DFT results

Q: What does PBEsol give for WN2 (space group Fd-3m) (+4.5% uniaxial strain along [001])?
A: The strain-induced change in total energy is 9.639 meV per atom and the uniaxial stress (tension positive) is 2.831 GPa.

Q: What does MACE-MPA-0 (machine-learned potential) give for a 2D form of Bi4S3Te3 (isotropic in-plane strain of +1.6%)?
A: The strain-induced change in total energy is 3.336 meV per atom and the average in-plane stress σ_2D (+ tensile, − compressive) is 1.046 N/m.

Task: estimate the PET-OMat-S (machine-learned potential) result for TiNbCo4Al2 (space group P-4m2) ((001) biaxial strain, ε = -1%).
Answer: strain-induced change in total energy 2.364 meV per atom and mean in-plane normal stress in the tension-positive convention -2.929 GPa

Q: What does PET-OMat-S (machine-learned potential) give for ZrNbMo2N4 (space group P2/m) (-0.75% biaxial strain in the (001) plane)?
A: The strain-induced change in total energy is 2.004 meV per atom and the mean in-plane normal stress in the tension-positive convention is -3.987 GPa.

Task: estimate the PBE result for Ge2STe (space group Cm) (-2.4% uniaxial strain along [100]).
Answer: strain-induced change in total energy 1.283 meV per atom and uniaxial stress (tension positive) -0.712 GPa

Q: What does PBEsol give for silicon carbide (space group Imm2) ((001) biaxial strain, ε = -4.5%)?
A: The strain-induced change in total energy is 55.81 meV per atom and the mean in-plane normal stress in the tension-positive convention is -18.51 GPa.

Q: What does SevenNet-0 (machine-learned potential) give for PtPdSi2 (space group Pmn2_1) ((001) biaxial strain, ε = -3%)?
A: The strain-induced change in total energy is 10.77 meV per atom and the mean in-plane normal stress in the tension-positive convention is -3.795 GPa.

Task: estimate the MACE-MPA-0 (machine-learned potential) result for YScAlN3 (space group C2/m) (+2.4% uniaxial strain along [001]).
Answer: strain-induced change in total energy 3.314 meV per atom and uniaxial stress (tension positive) 3.447 GPa

Task: estimate the PBEsol result for Cs2SnBrI5 (space group I4mm) (+2.4% biaxial strain parallel to (001), zero out-of-plane strain).
Answer: strain-induced change in total energy 2.929 meV per atom and mean in-plane normal stress in the tension-positive convention 0.470 GPa

Task: estimate the PET-MAD-S 1.6 (machine-learned potential) result for BC2N (space group P222_1) ((010) biaxial strain, ε = -1.6%).
Answer: strain-induced change in total energy 8.791 meV per atom and mean in-plane normal stress in the tension-positive convention -15.46 GPa

Q: What does r2SCAN give for Cd4SSe2Te (space group P3m1) (-0.75% biaxial strain in the (0001) plane)?
A: The strain-induced change in total energy is 1.060 meV per atom and the mean in-plane normal stress in the tension-positive convention is -0.619 GPa.

Q: What does PET-OMat-S (machine-learned potential) give for ScGaO3 (space group P6_3/mmc) (+2.4% biaxial strain parallel to (11-20), zero out-of-plane strain)?
A: The strain-induced change in total energy is 15.34 meV per atom and the mean in-plane normal stress in the tension-positive convention is 8.529 GPa.

Task: estimate the r2SCAN+D3(BJ) result for TaNbW2S8 (space group P1) (-3% biaxial strain parallel to (100), zero out-of-plane strain).
Answer: strain-induced change in total energy 32.48 meV per atom and mean in-plane normal stress in the tension-positive convention -9.539 GPa

Task: estimate the LDA result for Ni2In3 (space group P-3m1) (+2% biaxial strain in the (0001) plane) (remark: doubtful).
Answer: strain-induced change in total energy 9.488 meV per atom

Q: What does r2SCAN give for In2AsP (space group P-4m2) ((001) biaxial strain, ε = -2.4%)?
A: The strain-induced change in total energy is 8.833 meV per atom and the mean in-plane normal stress in the tension-positive convention is -2.232 GPa.

Task: estimate the PET-MAD-S 1.6 (machine-learned potential) result for Nb3Mo3PtAl (space group Pmm2) ((100) biaxial strain, ε = -0.75%).
Answer: strain-induced change in total energy 2.221 meV per atom and mean in-plane normal stress in the tension-positive convention -2.940 GPa